HSE06+rVV10 on r2SCAN+rVV10 geometries gives single Mn adatom on a free-standing pristine GaSe monolayer (initial adsorption site, periodic layer of 64 atoms per supercell) a highest occupied level relative to vacuum on the atom side of -5.11 eV and a LUMO energy relative to the vacuum level on the atom's side of -4.07 eV.
HSE06+rVV10 on r2SCAN+rVV10 geometries gives one Ag atom on free-standing monolayer 1H-MoS2 with one S vacancy in the upper face, at 4% biaxial tension (where it lands from above, in a periodic sheet of 80 atoms) a highest occupied level relative to vacuum on the atom side of -5.83 eV and a LUMO energy relative to the vacuum level on the atom's side of -4.94 eV.
r2SCAN+rVV10 gives Ti single atom + V_S(top) + V_S(bottom), same column, in free-standing 1H-WS₂ monolayer (initial adsorption site, periodic layer of 79 atoms per supercell) a highest occupied level relative to vacuum on the atom side of -5.32 eV and a LUMO energy relative to the vacuum level on the atom's side of -4.05 eV.
HSE06+rVV10 on r2SCAN+rVV10 geometries gives one K atom on free-standing monolayer GaSe with one Se vacancy in the upper face (where it lands from above, in a periodic sheet of 63 atoms) a highest occupied level relative to vacuum on the atom side of -4.15 eV and a LUMO energy relative to the vacuum level on the atom's side of -3.34 eV.
r2SCAN+rVV10 predicts that one Al atom on a free-standing GaS monolayer missing one S atom from its upper face (adsorbed from above, 63-atom sheet supercell) has a highest occupied level relative to vacuum on the atom side of -5.02 eV and a LUMO energy relative to the vacuum level on the atom's side of -4.42 eV.
r2SCAN+rVV10 predicts that one K atom on free-standing monolayer 1H-MoS2 with one S vacancy in the upper face (where it lands from above, in a periodic sheet of 80 atoms) has a highest occupied level relative to vacuum on the atom side of -4.62 eV and a LUMO energy relative to the vacuum level on the atom's side of -4.05 eV.
r2SCAN+rVV10 gives Rh adatom on free-standing 1H-MoS₂ monolayer with a θ = 21.8° 5-7 tilt GB featuring S-S bonds (initial adsorption site, periodic layer of 120 atoms per supercell) (remark: the cell has a second, opposite boundary) a highest occupied level relative to vacuum on the atom side of -5.50 eV and a LUMO energy relative to the vacuum level on the atom's side of -5.44 eV.
r2SCAN+rVV10 gives one Ru atom on free-standing monolayer h-BN with a six-atom hole (one ring) whose 6 rim atoms each carry one H (where it lands, in a periodic sheet of 72 atoms) a highest occupied level relative to vacuum on the atom side of -4.38 eV and a LUMO energy relative to the vacuum level on the atom's side of -2.46 eV.
r2SCAN+rVV10 gives Pt single atom + V_Se(top) + V_Se(bottom), same column, in free-standing 1H-MoSe₂ monolayer (initial adsorption site, periodic layer of 79 atoms per supercell) a highest occupied level relative to vacuum on the atom side of -5.50 eV and a LUMO energy relative to the vacuum level on the atom's side of -4.29 eV.
r2SCAN+rVV10 gives W adatom on free-standing 1H-MoS₂ monolayer with a θ = 21.8° 5-7 tilt GB featuring Mo-Mo bonds (initial adsorption site, periodic layer of 120 atoms per supercell) (remark: the cell has a second, opposite boundary) a highest occupied level relative to vacuum on the atom side of -5.38 eV and a LUMO energy relative to the vacuum level on the atom's side of -5.14 eV.
r2SCAN+rVV10 predicts that one Cu atom on free-standing monolayer 1H-MoS2 with O in place of one S of the upper face (where it lands from above, in a periodic sheet of 81 atoms) has a highest occupied level relative to vacuum on the atom side of -4.52 eV and a LUMO energy relative to the vacuum level on the atom's side of -4.34 eV.
HSE06+rVV10 on r2SCAN+rVV10 geometries gives one Zr atom on a substrate-free 1H-WS₂ single layer with an isolated S vacancy in the upper atomic plane of S (adsorbed from above, 80-atom sheet supercell) a highest occupied level relative to vacuum on the atom side of -5.57 eV and a LUMO energy relative to the vacuum level on the atom's side of -3.47 eV.
HSE06+rVV10 on r2SCAN+rVV10 geometries gives free-standing monolayer 1H-WSe2 with two Se vacancies, one in each face and as close as they can be (in a periodic sheet of 79 atoms) a HOMO energy relative to the vacuum level of -5.62 eV and a lowest unoccupied eigenvalue aligned to the vacuum level of -3.93 eV.
HSE06+rVV10 on r2SCAN+rVV10 geometries predicts that 1T-PtSe₂ monolayer, free-standing, with adjacent upper-face and lower-face Se vacancies at minimum separation and one K atom (initial adsorption site, periodic layer of 46 atoms per supercell) has a highest occupied level relative to vacuum on the atom side of -4.83 eV and a LUMO energy relative to the vacuum level on the atom's side of -3.84 eV.
HSE06+rVV10 on r2SCAN+rVV10 geometries predicts that a single Al adatom on free-standing monolayer h-BN containing a B monovacancy with its 3 edge atoms substituted by O (initial adsorption site, periodic layer of 71 atoms per supercell) has a highest occupied level relative to vacuum on the atom side of -3.35 eV and a LUMO energy relative to the vacuum level on the atom's side of -1.61 eV.
HSE06+rVV10 on r2SCAN+rVV10 geometries gives Ta adatom on freestanding h-BN (monolayer) with a Stone-Wales bond-rotation defect (adsorbed from above, 72-atom sheet supercell) (remark: the atom heals the defect) a highest occupied level relative to vacuum on the atom side of -4.11 eV and a LUMO energy relative to the vacuum level on the atom's side of -2.37 eV.
HSE06+rVV10 on r2SCAN+rVV10 geometries gives single magnesium adatom on suspended monolayer WSe₂ (1H polytype) without defects (initial adsorption site, periodic layer of 81 atoms per supercell) a highest occupied level relative to vacuum on the atom side of -4.66 eV and a LUMO energy relative to the vacuum level on the atom's side of -3.48 eV.
r2SCAN+rVV10 gives one Na atom on free-standing monolayer 1H-WS2 with O in place of one S of the upper face (where it lands from above, in a periodic sheet of 81 atoms) (remark: the spin state depends on the k-mesh) a highest occupied level relative to vacuum on the atom side of -3.47 eV and a LUMO energy relative to the vacuum level on the atom's side of -3.40 eV.
HSE06+rVV10 on r2SCAN+rVV10 geometries gives one Hf atom on free-standing monolayer 1H-MoS2 with two neighbouring empty S columns (where it lands, in a periodic sheet of 77 atoms) a highest occupied level relative to vacuum on the atom side of -5.75 eV and a LUMO energy relative to the vacuum level on the atom's side of -4.52 eV.
r2SCAN+rVV10 gives one V atom on a substrate-free 1T-SnS₂ single layer with an isolated S vacancy in the upper atomic plane of S (adsorbed from above, 47-atom sheet supercell) a highest occupied level relative to vacuum on the atom side of -6.20 eV and a LUMO energy relative to the vacuum level on the atom's side of -5.20 eV.
HSE06+rVV10 on r2SCAN+rVV10 geometries predicts that Zr single atom + V_S(top) + V_S(bottom), same column, in free-standing 1H-MoS₂ monolayer (initial adsorption site, periodic layer of 79 atoms per supercell) has a highest occupied level relative to vacuum on the atom side of -5.84 eV and a LUMO energy relative to the vacuum level on the atom's side of -4.08 eV.
r2SCAN+rVV10 predicts that one Zr atom on free-standing pristine monolayer 1T-ZrS2 (where it lands, in a periodic sheet of 48 atoms) has a highest occupied level relative to vacuum on the atom side of -4.92 eV and a LUMO energy relative to the vacuum level on the atom's side of -4.63 eV.
HSE06+rVV10 on r2SCAN+rVV10 geometries predicts that one Mn atom on free-standing pristine monolayer h-BN (where it lands, in a periodic sheet of 72 atoms) has a highest occupied level relative to vacuum on the atom side of -4.64 eV and a LUMO energy relative to the vacuum level on the atom's side of -1.48 eV.
r2SCAN+rVV10 gives single Y atom on freestanding monolayer 1H-MoS₂ with one Mo and three adjacent S atoms removed from the upper face (adsorbed from above, 77-atom sheet supercell) a highest occupied level relative to vacuum on the atom side of -5.55 eV and a LUMO energy relative to the vacuum level on the atom's side of -5.18 eV.
r2SCAN+rVV10 gives Ca single atom on pristine 1T-phase HfSe₂ monolayer, free-standing (initial adsorption site, periodic layer of 48 atoms per supercell) (remark: the spin state depends on the k-mesh) a highest occupied level relative to vacuum on the atom side of -3.98 eV and a LUMO energy relative to the vacuum level on the atom's side of -3.90 eV.
r2SCAN+rVV10 predicts that individual Li atom on a free-standing 1H-MoTe₂ monolayer in which O occupies one Te site of the upper Te plane (adsorbed from above, 63-atom sheet supercell) has a highest occupied level relative to vacuum on the atom side of -4.15 eV and a LUMO energy relative to the vacuum level on the atom's side of -3.74 eV.
HSE06+rVV10 on r2SCAN+rVV10 geometries gives free-standing monolayer 1T-HfS2 with two S vacancies, one in each face and as close as they can be (46 atoms per periodic cell of the layer) (remark: the spin state depends on the k-mesh) a HOMO energy relative to the vacuum level of -5.07 eV and a lowest unoccupied eigenvalue aligned to the vacuum level of -4.81 eV.
HSE06+rVV10 on r2SCAN+rVV10 geometries gives single Sr adatom on a free-standing pristine hexagonal SiO₂ bilayer (initial adsorption site, periodic layer of 84 atoms per supercell) a highest occupied level relative to vacuum on the atom side of -3.02 eV and a LUMO energy relative to the vacuum level on the atom's side of -2.21 eV.
r2SCAN+rVV10 predicts that one Co atom on free-standing monolayer h-BN with a single B vacancy, at 4% biaxial tension (initial adsorption site, periodic layer of 71 atoms per supercell) has a highest occupied level relative to vacuum on the atom side of -5.96 eV and a LUMO energy relative to the vacuum level on the atom's side of -4.10 eV.
HSE06+rVV10 on r2SCAN+rVV10 geometries gives one Bi atom on free-standing monolayer 1T-HfSe2 with one Se vacancy in the upper face (where it lands from above, in a periodic sheet of 47 atoms) a highest occupied level relative to vacuum on the atom side of -5.47 eV and a LUMO energy relative to the vacuum level on the atom's side of -4.88 eV.
HSE06+rVV10 on r2SCAN+rVV10 geometries predicts that one Mn atom on a substrate-free 1H-MoSe₂ single layer with an isolated Se vacancy in the upper atomic plane of Se (adsorbed from above, 80-atom sheet supercell) has a highest occupied level relative to vacuum on the atom side of -5.61 eV and a LUMO energy relative to the vacuum level on the atom's side of -3.95 eV.
r2SCAN+rVV10 gives free-standing monolayer h-BN with a four-atom hole (one N and its three neighbours) whose 6 rim atoms each carry one H (in a periodic sheet of 74 atoms) a HOMO energy relative to the vacuum level of -5.99 eV and a lowest unoccupied eigenvalue aligned to the vacuum level of -0.99 eV.